Simulation summary

## Zr12O23 (P1)
DFT-r2SCAN results
shear modulus: 85 GPa
Young's modulus: 216 GPa

## Sn4TeSe3 (P213, no. 198)
r2SCAN+rVV10 results
shear modulus: 14 GPa
Young's modulus: 35 GPa

## W4HgS8 (R-3m, no. 166)
DFT-r2SCAN results
shear modulus: 26 GPa
Young's modulus: 66 GPa

## Hf3Ta2Si6S (Pmmn)
DFT-r2SCAN results
shear modulus: 99 GPa
Young's modulus: 247 GPa

## Fe4AlSi3 (Im-3m)
DFT-r2SCAN results
shear modulus: 165 GPa
Young's modulus: 407 GPa

## Ga6AlTcSi8O28 (P1)
DFT-r2SCAN results
shear modulus: 69 GPa
Young's modulus: 175 GPa

## CaSn (Cmcm)
DFT-PBEsol results
shear modulus: 24 GPa
Young's modulus: 60 GPa

## CuZn2Al (Pmm2)
DFT-r2SCAN results
shear modulus: 41 GPa
Young's modulus: 111 GPa

## PbFe6(SO4)4(OH)12 (R-3m)
r2SCAN+U+rVV10 results
shear modulus: 39 GPa
Young's modulus: 96 GPa

## La6RhBi3Se2 (C2/m)
DFT-r2SCAN results
shear modulus: 27 GPa
Young's modulus: 70 GPa

## Ti6Mg21O26 (Fm-3m, no. 225)
DFT-r2SCAN results
shear modulus: 136 GPa
Young's modulus: 324 GPa

## Cu47PdGe6 (P1, no. 1)
DFT-r2SCAN results
shear modulus: 45 GPa
Young's modulus: 123 GPa

## Ti2GeN4 (Fd-3m)
DFT-r2SCAN results
shear modulus: 151 GPa
Young's modulus: 378 GPa

## YbHg2In (Fm-3m)
r2SCAN+rVV10 results
shear modulus: 15 GPa
Young's modulus: 41 GPa

## Ta7Se4S9 (R3, no. 146)
r2SCAN+rVV10 results
shear modulus: 52 GPa
Young's modulus: 127 GPa

## Mn5O8 (Pmn21, no. 31)
r2SCAN+U results
shear modulus: 57 GPa
Young's modulus: 152 GPa